Simulation summary

| formula | system | theory | remark | broken back-bond count per simulation cell |
|---|---|---|---|---|
| H-capped Si(100)-(2×1) dimer surface, one H per dimer atom, after Cl substitution of 1.7 H per square nanometre | 1.18 nm² surface cell | r2SCAN+rVV10 | - | 0.0 |
| previously adsorbate-free (111) face of bixbyite-structure In₂O₃ carrying 4.5 hydrogen adatoms per square nanometer | 1.78 nm² surface cell | r2SCAN+rVV10 | a rebuilt layer, which a real surface needn't reach; electrons probably enter the slab's conduction band, so it's sensitive to the cell and method | 1 |
| initially bare TiN(100), after adsorbing 16.8 Cl per nm² | 0.71 nm² cell | r2SCAN+rVV10 | a rebuilt layer, which a real surface needn't reach; the slab may be too thin | 10 |
| initially bare monoclinic ZrO2(-111), after replacing 1.5 O per nm² by 2 Cl each | 1.33 nm² cell | r2SCAN+rVV10 | - | 0.0 |
| surface of amorphous Al₂O₃, initially clean, with HCl adsorbed at an areal density of 5.4 nm⁻² | 1.11 nm² surface cell | r2SCAN+rVV10 | a rebuilt layer, which a real surface needn't reach; one patch of a glass that a learned potential made | 5 |
| initially clean amorphous HfO₂ with 7.5 O atoms per nm² replaced by S | 1.20 nm² surface cell | r2SCAN+rVV10 | a rebuilt layer, which a real surface needn't reach; one patch of a glass that a learned potential made; the slab may be too thin | 3 |
| initially clean anatase TiO₂(101) after substitution of 7.8 O atoms per nm², each by 2 Cl | 1.16 nm² surface cell | r2SCAN+rVV10 | a rebuilt layer, which a real surface needn't reach | 12 |
| InP(110) surface carrying 16.3 adsorbed fluorine atoms per nm², with no adsorbates beforehand | 1.47 nm² surface cell | r2SCAN+rVV10 | a rebuilt layer, which a real surface needn't reach | 8 |